Crystal & Space group & System & Functional & Result \\
\hline
Ru$_{4}$NiAl$_{5}$ & No. 123 & - & PET-OMat-S (machine-learned potential) & second-order elastic constant C$_{44}$ 113.8 GPa; Poisson's ratio (Hill) 0.278; longitudinal sound speed in the polycrystalline material 6.474 km s⁻¹; speed of sound (shear waves, polycrystal) 3.591 km s⁻¹; Debye characteristic temperature from elastic data 502.7 K \\
Hf4RhPd & P4/mmm & - & PET-MAD-S 1.6 (machine-learned potential) & second-order elastic constant C$_{44}$ 70.61 GPa; Poisson's ratio (Hill) 0.342; longitudinal sound speed in the polycrystalline material 3.702 km s⁻¹; speed of sound (shear waves, polycrystal) 1.812 km s⁻¹; Debye characteristic temperature from elastic data 227.2 K \\
Sc$_{2}$RuCu$_{2}$ & No. 139 & - & PET-OMat-S (machine-learned potential) & second-order elastic constant C$_{44}$ 48.67 GPa; Poisson's ratio (Hill) 0.298; longitudinal sound speed in the polycrystalline material 5.187 km s⁻¹; speed of sound (shear waves, polycrystal) 2.780 km s⁻¹; Debye characteristic temperature from elastic data 368.6 K \\
scheelite zirconium germanate & - & under 10 GPa pressure & PET-OMAD-S (machine-learned potential) & second-order elastic constant C$_{44}$ 83.39 GPa; Poisson's ratio (Hill) 0.336; longitudinal sound speed in the polycrystalline material 7.857 km s⁻¹; speed of sound (shear waves, polycrystal) 3.909 km s⁻¹; Debye characteristic temperature from elastic data 607.0 K \\
Ag2HgSnTe4 & I-42m & - & PET-OMat-S (machine-learned potential) & second-order elastic constant C$_{44}$ 18.41 GPa; Poisson's ratio (Hill) 0.346; longitudinal sound speed in the polycrystalline material 2.896 km s⁻¹; speed of sound (shear waves, polycrystal) 1.405 km s⁻¹; Debye characteristic temperature from elastic data 143.7 K \\
Hf2CrPd & Fm-3m & - & r2SCAN meta-GGA & second-order elastic constant C$_{44}$ 51.45 GPa; Poisson's ratio (Hill) 0.332; longitudinal sound speed in the polycrystalline material 4.391 km s⁻¹; speed of sound (shear waves, polycrystal) 2.200 km s⁻¹; Debye characteristic temperature from elastic data 285.6 K \\
TiIr$_{3}$O$_{8}$ & No. 148 & - & PET-MAD-S 1.6 (machine-learned potential) & second-order elastic constant C$_{44}$ 150.0 GPa; Poisson's ratio (Hill) 0.263; longitudinal sound speed in the polycrystalline material 6.661 km s⁻¹; speed of sound (shear waves, polycrystal) 3.775 km s⁻¹; Debye characteristic temperature from elastic data 586.1 K \\
HfRh2Cu & Fm-3m & - & HSE06 hybrid DFT & second-order elastic constant C$_{44}$ 99.61 GPa; Poisson's ratio (Hill) 0.347 \\
chalcopyrite CuBS$_{2}$ & - & - & r2SCAN meta-GGA & second-order elastic constant C$_{44}$ 87.50 GPa; Poisson's ratio (Hill) 0.262; longitudinal sound speed in the polycrystalline material 7.245 km s⁻¹; speed of sound (shear waves, polycrystal) 4.112 km s⁻¹; Debye characteristic temperature from elastic data 564.1 K \\
BaYPd$_{2}$P$_{2}$ & No. 164 & - & PET-OMat-S (machine-learned potential) & second-order elastic constant C$_{44}$ 31.45 GPa; Poisson's ratio (Hill) 0.336; longitudinal sound speed in the polycrystalline material 4.446 km s⁻¹; speed of sound (shear waves, polycrystal) 2.211 km s⁻¹; Debye characteristic temperature from elastic data 264.3 K \\
Sc$_{2}$S$_{2}$Se & No. 166 & - & PET-OMat-S+D3(BJ) (machine-learned potential) & second-order elastic constant C$_{44}$ 13.02 GPa; Poisson's ratio (Hill) 0.259 \\
MgTiCuZn & No. 216 & - & HISS & second-order elastic constant C$_{44}$ 78.03 GPa; Poisson's ratio (Hill) 0.265; longitudinal sound speed in the polycrystalline material 5.596 km s⁻¹; speed of sound (shear waves, polycrystal) 3.166 km s⁻¹; Debye characteristic temperature from elastic data 423.1 K \\